DFT results

r2SCAN+rVV10 predicts that NaCaCl3 (R-3) has a formation enthalpy of -2.53 eV per atom.

DFT (r2SCAN) predicts that CaNi4As2 (P4_2/mnm) has a formation enthalpy of -0.53 eV per atom.

r2SCAN+rVV10 predicts that KAgSe (P4/nmm) has a formation enthalpy of -0.80 eV per atom.

DFT (r2SCAN) gives AlTa3O9 (P-6c2) a formation enthalpy of -2.89 eV per atom.

r2SCAN+rVV10 predicts that Al11O15N (Cm) has a formation enthalpy of -3.19 eV per atom.

DFT (r2SCAN) gives Hf2Fe3Si (P6_3/mmc) a formation enthalpy of -0.48 eV per atom.

DFT (r2SCAN) predicts that Mg3Al (I4/mmm) (no spin) has a formation enthalpy of 0.02 eV per atom.

DFT (r2SCAN) predicts that BaGe7P12 (R-3) has a formation enthalpy of -0.22 eV per atom.

DFT (r2SCAN) predicts that BaCaSn (Pnma) has a formation enthalpy of -0.83 eV per atom.

DFT (r2SCAN) gives LaAuSn2 (P4/nmm) a formation enthalpy of -0.63 eV per atom.

DFT (r2SCAN) gives SrLaMnSbO6 (P21) a formation enthalpy of -2.64 eV per atom.

DFT (r2SCAN) gives Nb3H2 (C2/m) a formation enthalpy of -0.23 eV per atom.

hybrid DFT (HSE06) predicts that Ca4H6O (P42/nmc) has a formation enthalpy of -1.02 eV per atom.

r2SCAN+U predicts that Ag3V4O12 (P1) has a formation enthalpy of -1.77 eV per atom.

DFT (r2SCAN) predicts that β-MnO2 (P42/mnm) has a formation enthalpy of -2.01 eV per atom. In experiments on it, the formation enthalpy is -1.8 eV/atom (pyrolusite, 298 K).

DFT (r2SCAN) predicts that RbMo3Se3 (P6_3/m) has a formation enthalpy of -0.85 eV per atom.

DFT (r2SCAN) gives Ca2GaGeN (P2_1/m) a formation enthalpy of -0.75 eV per atom.

DFT (r2SCAN) predicts that Ca4AsCl5 (Cmmm) has a formation enthalpy of -2.41 eV per atom.

DFT (r2SCAN) predicts that C49 hafnium digermanide has a formation enthalpy of -0.48 eV per atom.

DFT (r2SCAN) predicts that YCo2Ga3 (Cmcm) has a formation enthalpy of -0.41 eV per atom.

DFT (r2SCAN) predicts that Cr2Rh3 (I4/mmm) has a formation enthalpy of -0.13 eV per atom.

DFT (r2SCAN) predicts that elpasolite Na2LiAlH6 has a formation enthalpy of -0.30 eV per atom.

DFT (r2SCAN) predicts that Li3Pd4Bi (Pmma) has a formation enthalpy of -0.43 eV per atom.

DFT (r2SCAN) gives Lu2MnSn2 (C2/m) a formation enthalpy of -0.55 eV per atom.

DFT (r2SCAN) gives Mn2TiSe4 (Cm) a formation enthalpy of -1.05 eV per atom.

hybrid DFT (HSE06) gives ScGaO3 (Pm-3m) a formation enthalpy of -2.13 eV per atom.

DFT-PBEsol predicts that SnGeO4 (Cmmm) has a formation enthalpy of -1.69 eV per atom.

DFT (r2SCAN) gives LiAgF2 (C2/m) a formation enthalpy of -2.14 eV per atom.

DFT (r2SCAN) predicts that CaSb4Te7 (P-3m1) has a formation enthalpy of -0.41 eV per atom.

DFT (r2SCAN) gives LaMo2Si2C (P4/mmm) a formation enthalpy of -0.51 eV per atom.

DFT (r2SCAN) gives C40 chromium disilicide a formation enthalpy of -0.24 eV per atom. When it is measured, the formation enthalpy is -80 kJ/mol, or -0.276 eV/atom (298 K).

hybrid DFT (HSE06) gives CsPaO3 (Pm-3m) a formation enthalpy of -3.16 eV per atom.